First-principles data

1. gas-phase dissociative ionization e⁻ + Si(NMe2)(OMe)2 → Si(NMe2)(OMe)⁺ + OCH3 + 2 e⁻: r2SCAN-D4//ωB97X-D3(BJ) (remark: not checked against measurements) thermodynamic threshold energy at 0 K 10.59 eV
2. bare W(110), ordered monolayer of the sulfonic acid C4H10O3S (R-SO3H → RSO3* + ½ H2, R = butyl), 3.54 molecules per nm², 1 per cell: rev-vdW-DF2 number of tail bonds in the gauche conformation 0 per cell, mean molecule–substrate bond count 3 per molecule, mean bond length between adsorbate O and surface W 2.26 Å
3. hydrogen-terminated Si(110) surface, band of the bend of SiH bonded to Ge and two Si (2 modes per cell) at the reacting site after the step H* + H* → H2(g) (at two bonded surface atoms (Ge-H and Ge-H)), 1.3 nm² cell: GGA-PBEsol (remark: not checked against measurements; the product may have lower forms) IIR per cell (E ⊥ surface) 0.9 km/mol
4. clean amorphous InGaZnO4, C atom (bonded to 3 H and Ga; C-Ga 2.01 Å) of intact adsorbed GaMe3, coverage 0.86 per nm²: HSE06 ΔSCF on r2SCAN+rVV10 geometries (remark: not checked against measurements; one small patch, and a learned potential made the glass; at best metastable, as a reacted form is lower) C 1s CLS (ref.: C bonded to 3 H and Ga in GaMe3 gas) -0.28 eV
5. the reaction SiBrCl3* → SiBrCl2* + Cl* on Si-terminated TaSi2(10-12): RPBE//rev-vdW-DF2 (remark: the reactant is unbound in this method, so this means little) activation energy (Ea) relative to the adsorbed reactant state 0.75 eV
6. perovskite SrTiO3, (001) film at +2% biaxial strain, space group Ima2, pseudocubic axes a ≤ b, single domain at 0 K and fixed strain: LDA (remark: the same calculation in r2SCAN+rVV10 missed its lab check; the cell is polar, so this may be a frozen ferroelectric's response; omits the quantum motion that keeps real SrTiO3 non-polar) orientationally averaged static dielectric constant 85.4, static relative permittivity along the film normal 90.0, static dielectric constant along a 82.8, static κ along the b axis 83.5, static dielectric tensor component εcc 90.0
7. gas-phase reaction Sn(OtBu)4 → Sn(OH)(OtBu)3 + Me2C=CH2: PBE0-D3(BJ) (remark: not checked against measurements) heat of reaction at 298 K (ΔH, negative if exothermic) 72.3 kJ/mol, molar reaction entropy Δ_rS_m at 298 K and 1 bar 211 J/(mol K)
8. amorphous Si3N4, surface groups: 4.3 NH2/nm² + 4.3 NH/nm², reaction [C5H7O2]* + Hf(NO3)4 → NO3* + [C5H7O2]Hf(NO3)3 at a full inhibitor layer of acetylacetone (enol) (bound by Hacac + NH2* → C5H7O2* + NH3; 3.4 per nm²), less one molecule per cell,, 1.16 nm² cell: r2SCAN+rVV10 (remark: not checked against measurements; its edge-sharing tetrahedra may be unusually reactive; one patch of a glass that a learned potential made; the separated products may be too high; the slab has a lower form) reaction energy to the fully separated products, referenced to the separated reactants -0.53 eV
9. bare Cu(111), bis(ethylcyclopentadienyl)ruthenium adsorbed on a full inhibitor layer of 1,3-dimethylimidazol-2-ylidene (bound by IMe → C5H7N2* + ½ H2; 3.4 per nm²), less one molecule per cell,, 1.48 nm² cell: r2SCAN+rVV10 shortest Ru–H distance between the molecule and an inhibitor (Ru in the molecule, H in the inhibitor) 3.06 Å, vertical distance of the precursor's Ru above the undisturbed layer's highest heavy atom 1.7 Å, Q_Bader(adsorbate) 0.00 e
10. Si–O bond-breaking reaction in the etching of SiGe oxide by aqueous HF with H3O⁺, modeled by the Si(OH)3-OGe(OH)3 cluster, 3 further explicit waters, etchant at 1 mol/L, its parts already together, an alternative to the lowest path found, associative path: ωB97M-V/SMD//B3LYP-D4 (remark: this method missed its lab check) ΔG‡(25 °C, largest rise from reactants or any earlier minimum) 58.4 kJ/mol
11. vacuum-separated ZrO2 (010) slab containing 6 cation planes and constructed from the non-centrosymmetric orthorhombic structure (space group Pca2_1), polar axis c, with 4 H2O taken up on each face per 27 Å² cell: LDA on r2SCAN+rVV10 geometries (remark: not checked against measurements) excess energy over the bulk monoclinic (P21/c) polymorph and free H2O molecules at 0 K -429.1 meV per cation, ΔE_bulk of the parent phase relative to the m-phase (P21/c) 40.1 meV per cation
12. trifluoroacetylacetone (enol) adsorbed on Si0.5Ge0.5(100)-(2×1), with one H on each dimer atom, coverage 0.82 per nm², reacted: C5H6O2F3 (with H from the surface, on Si): r2SCAN+rVV10 (remark: not checked against measurements; one random arrangement of the alloy; other products may be lower) reactive adsorption energy from the gas (negative if exothermic) -1.24 eV
13. interstitial O in amorphous Ga-Zn-O with an Ga/Zn atomic ratio of 1/2, at a site where it rests at charge 0 as a peroxide ion, with O bonded to Zn at 1.92 Å, Zn at 2.08 Å, and O bonded to Ga at 1.88 Å, Zn at 2.03 Å: HSE (remark: a learned potential made the glass; not checked against measurements, and a related check on crystals missed; the RPA puts such levels lower in energy; one site in one model; includes a lasting rearrangement of the glass) (2-/0) CTL below the CBM 1.37 eV
14. an adatom of H on free-standing monolayer MoS2 (2H) under 2% biaxial compression: r2SCAN+rVV10 (remark: not checked against measurements) binding energy of the free neutral atom to the sheet (positive if bound) 0.70 eV
15. GaAs (F-43m) with 6.25% of the As atoms replaced by Te (1.4×10²¹ cm⁻³), periodic array of neutral dopants, at the undoped r2SCAN lattice, no spin-orbit coupling: TASK on r2SCAN geometries (remark: the same calculation in HSE06 missed its lab check; the sampled k-points may miss some valleys) blue shift of the absorption edge of the undoped host at the same electron concentration in jellium 0.876 eV, optical mass of the pristine host at the same free-electron density with compensating jellium 0.237 m_0, bare plasma energy of the jellium-doped host at the same electron density 2.83 eV
16. zinc blende GaAs (F-43m), gallium-site yttrium, neutral, 1e20 defects/cm³: HSE06 (partly with r2SCAN force constants) + T-matrix and Boltzmann transport (remark: the same calculation in r2SCAN missed its lab check; from a small supercell, whose images affect the defect strongly) lattice thermal conductivity at 300 K with a boundary scattering length of 20 nm 5.72 W/m·K, lattice thermal conductivity at 300 K with a boundary scattering length of 100 nm 10.6 W/m·K, lattice thermal conductivity at 300 K with a boundary scattering length of 1000 nm 16.5 W/m·K